Simulation summary

SiCl$_2$/C49-TiSi$_2$(021) (Si-terminated, a < c < b) was studied in rev-vdW-DF2, where its adsorption-induced change in zero-point energy equals 0.05 eV, its total net Bader charge summed over the adsorbate atoms equals -0.19 e, its Δφ on adsorption at 1.36 nm² per adsorbate equals 0.17 eV and its top harmonic vibrational frequency of the adsorbed species equals 490 cm^-1.

CH$_3$F adsorbed on the Mo/N-terminated (001) surface of β-Mo$_2$N was studied in rev-vdW-DF2, where its adsorption-induced change in zero-point energy equals 0.03 eV, its total net Bader charge summed over the adsorbate atoms equals -0.04 e, its Δφ on adsorption at 1.08 nm² per adsorbate equals -0.60 eV and its top harmonic vibrational frequency of the adsorbed species equals 3075 cm^-1.

the cyclic surface species cyclo[C(CH$_2$CH$_3$)(SiH$_3$)CHCHCHCH] on the mixed nickel/silicon-terminated NiSi(111) face was studied in rev-vdW-DF2 (remark: some starts fell apart, so it may be short-lived), where its adsorption-induced change in zero-point energy equals -0.01 eV, its total net Bader charge summed over the adsorbate atoms equals -1.86 e, its Δφ on adsorption at 1.16 nm² per adsorbate equals -0.38 eV and its top harmonic vibrational frequency of the adsorbed species equals 3013 cm^-1.

Within rev-vdW-DF2, Ru(cod)(CO)3 adsorbed on Ru(0001) (cod: 1,5-cyclooctadiene) (remark: a ligand is bound by another atom than usual) is found to have an adsorption-induced change in zero-point energy of -0.07 eV, a total net Bader charge summed over the adsorbate atoms of -1.05 e, a Δφ on adsorption at 1.59 nm² per adsorbate of -0.74 eV and a top harmonic vibrational frequency of the adsorbed species of 3060 cm^-1.